DFT results

When the hydrogen-nitrogen pair (H_i–N_i) in AlN (aluminum nitride) (charge -1, spin 1/2, about Cs symmetry, nucleus: Al with 5 N at 1.93 to 2.00 Å, 1.93 Å from the atom with the most spin) is calculated with r²SCAN on HSE06 geometries (remark: this charge is never the stable one), the quadrupole coupling eQVzz/h of ²⁷Al is -3.45 MHz and the net spin on the atom (in its Voronoi cell) is 0.014 electrons.
When a vacancy of O in alpha-Al2O3 (R-3c) (charge -1, spin 1/2, about C1 symmetry, nucleus: Al with 5 O at 1.89 to 2.04 Å, with the most spin) is calculated with PBEsol on HSE06 geometries (remark: this charge is never the stable one), the quadrupole coupling eQVzz/h of ²⁷Al is -7.84 MHz and the net spin on the atom (in its Voronoi cell) is 0.221 electrons.
When Al on Si's site in HfSiO4 (I41/amd) (charge +1, spin 1, about C2 symmetry, nucleus: Al with 4 O at 1.68 to 1.79 Å, part of the defect, 1.79 Å from the atom with the most spin) is calculated with r²SCAN on HSE06 geometries (remark: a lower, rearranged state exists), the quadrupole coupling eQVzz/h of ²⁷Al is -17.6 MHz and the net spin on the atom (in its Voronoi cell) is -0.011 electrons.
When aluminum incorporated on the silicon sublattice in 4H-CSi (4H polytype, charge 0, spin 1/2, on the hexagonal site of Si, about C1 symmetry, nucleus: Al with 4 C at 1.97 to 2.01 Å, part of the defect, 2.01 Å from the atom with the most spin) is calculated with DD-PBE0 on HSE06 geometries (remark: the cell is far too small for this state; sensitive to the k-mesh), the quadrupole coupling eQVzz/h of ²⁷Al is 3.70 MHz and the net spin on the atom (in its Voronoi cell) is 0.012 electrons.
When the aluminum-oxygen pair (Al_Ga–O_i) in monoclinic Ga2O3 (charge +1, spin 1/2, on the Ga site with 6 O at a mean 2.00 Å, about C1 symmetry, nucleus: Al with 6 O at 1.84 to 1.98 Å, part of the defect, 1.91 Å from the atom with the most spin) is calculated with r²SCAN on HSE06 geometries, the quadrupole coupling eQVzz/h of ²⁷Al is -2.47 MHz and the net spin on the atom (in its Voronoi cell) is -0.001 electrons.
When Al on Si's site next to interstitial O in beta-Si3N4 (P63/m) (charge +1, spin 1, about C1 symmetry, nucleus: Al with 4 N at 1.79 to 1.95 Å and 1 O at 1.92 Å, part of the defect, 1.88 Å from the atom with the most spin) is calculated with r²SCAN on HSE06 geometries, the quadrupole coupling eQVzz/h of ²⁷Al is 13.0 MHz and the net spin on the atom (in its Voronoi cell) is -0.007 electrons.
When the aluminum-vacancy pair (Al_Hf–Vac_O) in baddeleyite-type HfO2 (charge +2, spin 1/2, on the O site with 3 Hf at a mean 2.08 Å, about C1 symmetry, nucleus: Al with 5 O at 1.85 to 1.91 Å, part of the defect, 1.86 Å from the atom with the most spin) is calculated with PBEsol on HSE06 geometries, the quadrupole coupling eQVzz/h of ²⁷Al is 6.01 MHz and the net spin on the atom (in its Voronoi cell) is -0.007 electrons.
We ran HSE06 hybrid DFT on the aluminum-vacancy pair (Al_Ga–Vac_Ga) in GaN (gallium nitride) (charge -1, spin 1, about C1 symmetry, nucleus: Al with 4 N at 1.80 to 1.92 Å, part of the defect, 3.87 Å from the atom with the most spin) and found that its quadrupole coupling eQVzz/h of ²⁷Al is -8.49 MHz, its field-gradient asymmetry η is 0.19, its net spin on the atom (in its Voronoi cell) is -0.002 electrons and its net p spin on the atom (in its PAW sphere) is -0.001 electrons.
We ran DD-PBE0 on HSE06 geometries on the aluminum-platinum pair (Al_Si–Pt_Si) in Si (charge 0, spin 1/2, about C1 symmetry, nucleus: Al with 3 Si at 2.43 to 2.45 Å and 1 Pt at 2.44 Å, part of the defect, 3.86 Å from the atom with the most spin) and found that its quadrupole coupling eQVzz/h of ²⁷Al is 8.91 MHz and its net spin on the atom (in its Voronoi cell) is 0.021 electrons.
When the aluminum-fluorine pair (Al_Ga–F_i) in InGaZnO4 (indium gallium zinc oxide) (#10) (Ga and Zn ordered in rows, charge 0, spin 1/2, about C1 symmetry, nucleus: Al with 1 F at 1.78 Å and 5 O at 1.83 to 2.07 Å, part of the defect, 2.07 Å from the atom with the most spin) is calculated with r²SCAN on HSE06 geometries, the quadrupole coupling eQVzz/h of ²⁷Al is -7.96 MHz and the net spin on the atom (in its Voronoi cell) is -0.003 electrons.